HSEsol run on Hg27S26Cl [F-43m] finished: mass density = 7.63 g cm⁻³, decomposition energy ΔE_d (compound minus competing phases) = 10 meV/atom
r2SCAN+rVV10 run on tetragonal GeHgK2Te4 [I-42m, #121] finished: shear elastic modulus = 12 GPa, E = 30 GPa
r²SCAN run on monoclinic lanthanum bismuth sulfide La3BiS6 [P2_1/m, #11] finished: mass density = 5.46 g cm⁻³, decomposition energy ΔE_d (compound minus competing phases) = 14 meV/atom, cohesion energy = 5.16 eV atom⁻¹
r²SCAN run on (001) monoclinic tantalum vanadium tungsten silicide TaV2W2Si10 surface [C2, #5] finished: surface energy per unit area = 2.25 J m-2
the study of doping limits (r2SCAN+rVV10, against HSE06's band edges) run on rhombohedral ordered Mg0.5Cd0.5O [R-3m, #166] finished: n-type doping limit below the CBM = -0.359 eV, p-type Fermi level limit above E_v = 0.49 eV
r²SCAN run on (110) tetragonal aluminum iridium oxide Al2IrO6 surface [P4_2/mnm, #136] finished: surface energy per unit area = 1.00 J m-2
r2SCAN+rVV10 run on cubic ordered Hg0.75Zn0.25S [P-43m, #215] finished: shear elastic modulus = 17 GPa, E = 47 GPa
r²SCAN run on tetragonal titanium platinum antimonide TiPt5Sb [P4/mmm, #123] finished: volume per atom = 17.0 A^3/atom
r²SCAN run on orthorhombic GeO8Ti3 [C222, #21] finished: shear elastic modulus = 69 GPa, E = 185 GPa
r²SCAN run on rhombohedral ordered Cd0.8Zn0.2Te [R3m, #160] finished: mass density = 5.66 g cm⁻³, decomposition energy ΔE_d (compound minus competing phases) = 13 meV/atom, cohesion energy = 2.26 eV atom⁻¹
r2SCAN+rVV10 run on triclinic CsGeKS2 [P-1, #2] finished: enthalpy of formation = -1.03 eV atom⁻¹
r²SCAN run on Fe3Ir4 [I4/mmm], dilute Sb solute finished: enthalpy of solution of Sb = 0.12 eV, enthalpy of solution of Sb at saturation = 0.76 eV, lattice volume change per dissolved antimony atom = 7.4 Å³
r²SCAN run on (101) tetragonal barium oxide Ba2O surface [P4/nmm, #129] finished: electron work function = 2.19 eV
r²SCAN run on orthorhombic MgCu5Ga7 intermetallic [Imm2, #44] finished: volume per atom = 14.5 A^3/atom
r2SCAN+U run on orthorhombic manganese niobium oxide MnNb2O6 [Pbcn, #60] finished: shear elastic modulus = 64 GPa, E = 169 GPa
a fit to the RPA's screening (on r2SCAN's bands) run on hexagonal tungsten bronze-type AlF3 finished: inverse screening length = 1.46 Å⁻¹
rev-vdW-DF2 run on tetragonal Bi2OSe2 [P4/nmm, #129] finished: exfoliation energy = 32.2 meV/Å^2
r2SCAN+rVV10 run on monoclinic copper niobium telluride CuNb2Te4 [Pm, #6] finished: net spin moment = 0.00 μB/atom
r²SCAN run on (131) monoclinic yttrium titanium niobium oxide YTiNbO6 surface [P2_1/c, #14] finished: surface energy per unit area = 1.11 J m-2
r²SCAN run on rhombohedral B4Ga3O12Tb [R32, #155] finished: shear elastic modulus = 69 GPa, E = 185 GPa
r²SCAN run on (31-2) monoclinic cobalt manganese sulfide Co4MnS8 surface [C2/m, #12] finished: surface energy per unit area = 0.60 J m-2
r²SCAN run on TaTc [Pm-3m] finished: mass density = 14.54 g cm⁻³, decomposition energy ΔE_d (compound minus competing phases) = -182 meV/atom, cohesion energy = 7.66 eV atom⁻¹, density of states at the Fermi energy = 0.21 per eV per atom
HSE06, as a correction to r2SCAN run on (001) scheelite-type AsO4Pr surface (remark: 4f levels left out) finished: ionisation energy calculated with HSE06 = 8.35 eV, EA (HSE06) = 2.05 eV
r²SCAN run on (111) tetragonal Bi31NiO32Se16 surface [P4mm, #99] (remark: may be polar) finished: surface energy per unit area = 0.48 J m-2
r²SCAN run on AlNTi2 MAX phase finished: mass density = 4.35 g cm⁻³, decomposition energy ΔE_d (compound minus competing phases) = -41 meV/atom, cohesion energy = 5.73 eV atom⁻¹, density of states at the Fermi energy = 0.46 per eV per atom; vs lab value: density = 4.3 g/cm³
r²SCAN run on orthorhombic La2CoO4 [Cmce] finished: crystal elongation from the Wulff construction = 1.09, Wulff shape flatness = 1.06, fractional area of the dominant set of symmetry-equivalent faces on the Wulff polyhedron = 32 %, ⟨γ⟩_Wulff = 1.02 J m-2, formation energy of a 5 nm nanoparticle = -2.834 eV atom⁻¹, equilibrium morphology sphericity = 0.95
r²SCAN run on (010) orthorhombic titanium gallium silicide TiGaSi surface [Cmcm, #63] finished: E_ad of F using r²SCAN = -2.046 eV
r²SCAN run on AgBiBr6Cs2 double perovskite finished: energy separation to the next band at the valence band maximum = 0.67 eV
r²SCAN run on tetragonal strontium beryllium nitride SrBe2N2 [I4/mcm, #140] finished: bulk modulus = 113 GPa
optB86b-vdW run on rhombohedral yttrium indium selenide YInSe3 [R3m, #160] finished: net spin moment = 0.00 μB/atom
r²SCAN run on monoclinic Gd2Mo3O12 (remark: the magnetic order is undecided) finished: maximum on-site magnetic moment = 6.88 μB, saturation magnetization = 0.70 T, lowest energy among non-FM spin configurations, referenced to FM = 0.0 meV per magnetic atom
r2SCAN+rVV10 run on hexagonal potassium molybdenum telluride KMo3Te3 [P6_3/m, #176] finished: shear elastic modulus = 23 GPa, E = 56 GPa